According to r2SCAN+rVV10, the etch step *Al + *NH2 + HI(g) → *Al-I + NH3(g) (HI turning NH2 into NH3) on AlN(0001), with NH2 on three in four of the top Al atoms and NH3 on the rest (1.00 nm² cell) (remark: the polar slab has an unscreened field; the saddle covers only a later part of the step; the saddle may be that of another motion; charges from the smooth valence density) has a QTAIM charge of the reacting N atom in the transition state of -1.54 e, a QTAIM charge of the reacting I atom in the transition state of -0.72 e and a QTAIM charge of the reacting H atom in the transition state of 0.47 e.
At the r2SCAN+rVV10 level, the reaction NH3(g) → NH2* + H* (dissociative adsorption; NH2 goes to the Ga rest atom and H to the Ga adatom) at an adatom and the nearest rest atom (bare Ga and bare Ga) on clean GaN(0001)-2×2 with Ga adatoms (1.05 nm² cell) shows a Bader charge of reacting N (TS) of -1.23 e and a Bader charge of reacting H (TS) of -0.10 e.
At the r2SCAN+rVV10 level, the reaction N-H* + MoCl5 → N-MoCl4* + HCl at a full inhibitor layer of 1,2,4-triazole (bound by triazole + NH2* → C2H2N3* + NH3; 3.4 per nm²) on a-Si3N4 with 4.3 NH2/nm² and 4.3 NH/nm² (1.16 nm² of surface per supercell) (remark: one patch of a glass that a learned potential made; the slab has a lower form) shows a q_Bader of the reacting N atom at the transition state of -1.93 e, a q_Bader of the reacting H atom at the transition state of 0.41 e, a q_Bader of the reacting Mo atom at the transition state of 2.10 e and a q_Bader of the reacting Cl atom at the transition state of -0.50 e.